Computed values

Ti6CuGa2(10-10) surface (space group P-62m), 6.3 Å film | vdW-DF3-opt2 | workfunction: 4.35 eV